{"compound": "a-InGaZnO4 terminated by OH at an areal density of 6.9 nm⁻²", "system": "band of the antisymmetric C-H stretch of CH3 bonded to C (4 modes per cell) at the reacting site after the step O-AlMe(OiPr)* + H2O → O-Al(OH)(OiPr)* + CH4 (earlier: AlMe2(OiPr) monomer binds at O-H and loses Me as CH4), cell covering 1.2 square nanometres", "method": "DFT-PBEsol", "remark": "such values missed their lab check in r2SCAN+rVV10; one small patch, and a learned potential made the glass; the product may have lower forms", "intensity-weighted mean harmonic frequency [1/cm]": 3025}
{"compound": "4H-SiC", "space_group": "P63mc", "system": "Mg on Si's site next to vanadium (V, which isn't a vacancy) on Si's site, 4H polytype, charge -2, C1 symmetry, local vibrational mode: the highest of 4, mostly of atoms other than the defect's Mg, in a phonon gap", "method": "PBEsol at r²SCAN's lattice", "remark": "its lab check passed, but had no case like this", "mode frequency (harmonic) [1/cm]": 690}
{"compound": "w-AlN", "system": "Be–Si defect pair (Be_Al–Si_Al), charge 0, C1 symmetry, local vibrational mode: the highest of 2, mostly of atoms other than the defect's Si and Be, in a phonon gap", "method": "HSE06 at r²SCAN's lattice", "remark": "its lab check passed, but had no case like this", "mode frequency (harmonic) [1/cm]": 595}
{"compound": "α-cristobalite SiO2(101) with a single-silanol density of 4.9 nm⁻²", "system": "band of the symmetric N-C stretch of CH3 bonded to N (one mode per cell) at the reacting site before the step O-Hf(C5H5)(NMe2)(OH)* + H2O → O-Hf(C5H5)(OH)2* + HNMe2 (earlier: HfCp(NMe2)3 binds at O-H and loses NMe2 as HNMe2, then H2O replaces the grafted group's NMe2 with OH, releasing HNMe2), cell covering 1.6 square nanometres", "method": "rev-vdW-DF2", "remark": "such values missed their lab check in r2SCAN+rVV10", "harmonic normal-mode frequency [1/cm]": 939}
{"compound": "wurtzite ZnO", "space_group": "P63mc", "system": "Li on Zn's site next to Si on Zn's site, charge +1, Cs symmetry, local vibrational mode: the 3rd highest of 8 found about its light atoms", "method": "DFT-r2SCAN", "remark": "its lab check passed, but had no case like this; further local modes may be missing", "mode frequency (harmonic) [1/cm]": 816, "harmonic vibrational frequency with silicon-30 substituted for the defect's silicon-28 atom [1/cm]": 804}
{"compound": "monoclinic HfO2", "space_group": "#14", "system": "Mg–S defect pair (Mg_Hf–S_O), charge +4, at a 3-fold site of O, C1 symmetry, local vibrational mode: the highest of 2", "method": "HSE06 at r²SCAN's lattice", "remark": "its lab check passed, but had no case like this", "mode frequency (harmonic) [1/cm]": 1055}
{"compound": "diamond-cubic Ge", "system": "C–Ga defect pair (C_Ge–Ga_Ge), at the measured lattice, charge -1, C3v symmetry, local vibrational mode: the 2nd highest of 2", "method": "RPBE", "harmonic mode frequency ω (64-site supercell, Brillouin zone sampled at one point) [1/cm]": 529}
{"compound": "TiN(111), with a full layer of O in the places of the next N, and H on one O in three", "system": "band of the bend of OH bonded to three Ti (mixed with the symmetric Ti-O stretch of O bonded to three Ti; the higher in wavenumber of 2 such; 3 modes per cell), 0.9 nm² cell", "method": "rev-vdW-DF2", "remark": "such values missed their lab check in r2SCAN+rVV10; an idealized termination", "intensity-weighted mean harmonic frequency [1/cm]": 658}
{"compound": "wurtzite BeO", "space_group": "P63mc", "system": "vacancy of O next to interstitial H, charge +1, C3v symmetry, local vibrational mode: the 2nd highest of 2", "method": "DFT-r2SCAN", "remark": "the H fills the vacancy; may lie within the host's longitudinal optical band", "mode frequency (harmonic) [1/cm]": 1121}
{"compound": "otherwise H-saturated Si(110) surface", "system": "band of the Si-H stretch of SiH2 bonded to Cl and Ge (the lower in wavenumber of 2 such; one mode per cell) at the reacting site after the step SiH2Cl2(g) → SiH2Cl* + Cl* (at two bonded surface atoms (bare Si and bare Ge)), cell covering 1.3 square nanometres", "method": "r²SCAN+rVV10", "remark": "the product may have lower forms", "harmonic normal-mode frequency [1/cm]": 2204, "anharmonic wavenumber estimated from a Morse potential [1/cm]": 2125, "harmonic frequency with H replaced by D [1/cm]": 1580}
{"compound": "CaF2", "space_group": "Fm-3m", "system": "La on Ca's site next to interstitial H, charge 0, C4v symmetry, local vibrational mode: the highest of 2, mainly a stretch of La-H", "method": "HSE06 at r²SCAN's lattice", "mode frequency (harmonic) [1/cm]": 1097}
{"compound": "tetragonal SnO", "system": "N incorporated on the O sublattice (N_O), charge -1, S4 but nearly D2d symmetry, local vibrational mode: the only one, 2-fold degenerate", "method": "DFT-r2SCAN", "remark": "its lab check passed, but had no case like this", "mode frequency (harmonic) [1/cm]": 568, "harmonic vibrational wavenumber (fewer displacements, as in the comparison of functionals) [1/cm]": 570, "harmonic frequency ω with nitrogen-15 substituted for the defect's nitrogen-14 atom [1/cm]": 554}
{"compound": "(0001) face of beta-Si3N4 carrying 6.0 NH2 sites and 6.0 NH sites per nm²", "system": "band of the symmetric N-H stretch of weakly hydrogen-bonded NH2 bonded to Si (2 modes per cell) at the reacting site after the step N-MoF5* + NH3 → N-MoF4(NH2)* + HF (earlier: MoF6 binds at N-H and loses F as HF; one surface proton had also moved), cell covering 1.5 square nanometres", "method": "DFT-PBEsol", "remark": "such values missed their lab check in r2SCAN+rVV10; the product may have lower forms", "intensity-weighted mean harmonic frequency [1/cm]": 3401}
{"compound": "bare W(110)", "system": "band of the skeletal bend at C bonded to O and three W (mixed with the W-C stretch of C bonded to O and three W; skeletal bend at W bonded to C, O and 10 W; one mode per cell) at the reacting site after the step Ru(dmbd)(CO)3 → Ru(dmbd)(CO)2* + CO* (dmbd = 2,3-dimethylbutadiene), 1.1 nm² cell", "method": "rev-vdW-DF2", "remark": "such values missed their lab check in r2SCAN+rVV10; the product may have lower forms", "harmonic normal-mode frequency [1/cm]": 321}
{"compound": "Ag(111) (clean)", "system": "gain peak (mostly the rock of CH3 bonded to N) in the infrared difference spectrum (after less before, reacting groups only, field normal to the surface, 20 cm-1 line width) of the step SiMe3(NMe2) → SiMe3* + NMe2*, cell covering 1.2 square nanometres", "method": "r²SCAN+rVV10", "remark": "such values missed their lab check in r2SCAN+rVV10; the product may have lower forms", "harmonic normal-mode frequency [1/cm]": 1206}
{"compound": "hydroxylated hexagonal La2O3(0001), with 10.0 OH per nm²", "system": "band of the bend of OH bonded to Hf and two La (the highest in wavenumber of 4 such; one mode per cell) at the reacting site before the step O-HfCl3* + H2O → O-HfCl2(OH)* + HCl (earlier: HfCl4 binds at O-H and loses Cl as HCl), 1.2 nm² cell", "method": "r²SCAN+rVV10", "remark": "such values missed their lab check in r2SCAN+rVV10; one of several forms of this termination", "harmonic normal-mode frequency [1/cm]": 846, "harmonic frequency with H replaced by D [1/cm]": 615}